{"compound": "TiSiO4(110) surface", "space_group": "I41md", "system": "6.6 Å slab", "method": "PBE", "electron affinity [eV]": 5.59}
{"compound": "Sn4S5Se3", "system": "2D slab", "method": "HSE06", "remark": "doubtful", "electron affinity [eV]": 5.09}
{"compound": "Cd2SeTe(11-20) surface", "space_group": "P3m1", "system": "6.7 Å slab", "method": "TPSS", "electron affinity [eV]": 3.75}
{"compound": "NaLiH4N2(010) surface", "space_group": "Fdd2", "system": "8.4 Å slab", "method": "PBE", "electron affinity [eV]": 1.54}
{"compound": "Ge2SSe", "space_group": "P21/m", "system": "2D slab, layer count 1", "method": "LDA", "remark": "doubtful", "electron affinity [eV]": 3.57}
{"compound": "GaAlN2(11-20) surface", "space_group": "R3m", "system": "7.9 Å slab", "method": "HSE06@PBE", "electron affinity [eV]": 3.44}
{"compound": "Al2NP(11-20) surface", "space_group": "R3m", "system": "3.5 Å slab", "method": "PBE", "electron affinity [eV]": 3.25}
{"compound": "SnMgO2", "system": "2D slab", "method": "PBEsol", "remark": "doubtful", "electron affinity [eV]": 3.00}
{"compound": "Sn4SeS3", "space_group": "Pm", "system": "2D slab, 2-layer slab", "method": "HSE06@PBE", "remark": "doubtful", "electron affinity [eV]": 3.29}
{"compound": "AlBAs2(11-20) surface", "space_group": "R3m", "system": "3.7 Å slab", "method": "revPBE+D3(BJ)", "electron affinity [eV]": 3.91}
{"compound": "alpha-MgH2(001) surface", "space_group": "P42/mnm", "system": "15.0 Å slab", "method": "rev-vdW-DF2", "electron affinity [eV]": 2.19}
{"compound": "In2TeS", "system": "2D slab", "method": "HSE06@PBE", "electron affinity [eV]": 3.32}